First-principles data

Within RPBE on r2SCAN geometries, a potassium atom occupying an osmium lattice site in cubic OsAl [Pm-3m, no. 221] (rich limits set by the pure elements or spontaneous vacancies, ignoring other compounds) (remark: not checked against measurements) is found to have a solution energy (Os-rich, K from bulk K) of 5.46 eV and a solution energy (Al-rich, K from bulk K) of 4.74 eV.

amorphous SiO2 (densified) containing one interstitial In atom (charge 0, mean over cells' lowest sites) was studied in PBEsol on r2SCAN geometries (remark: not checked against measurements; the glass is a bond-switching model), where its solution energy (against bulk In) equals 2.60 eV and its solution energy (against a free In atom) equals -0.13 eV.